First-principles data

| formula | symmetry | theory | ρ_calc [g cm⁻³] | signed distance to the hull of all other phases (positive above) [meV atom⁻¹] | cohesive energy of the solid [eV/atom] | D(E_F) [per eV per atom] |
|---|---|---|---|---|---|---|
| In2OSc4 | I4/mmm, no. 139 | r2SCAN+rVV10 | 4.99 | 63 | 4.85 | 0.19 |